Computed values

When the (100) surface of Hf3Ti4Fe16Sb (space group P-43m) is calculated with r2SCAN, the E_vac − EF is 3.99 eV.

We ran r2SCAN on a (100) slab of Ni6KO12 (space group I4/m, no. 87) and found that its E_vac − EF is 5.96 eV.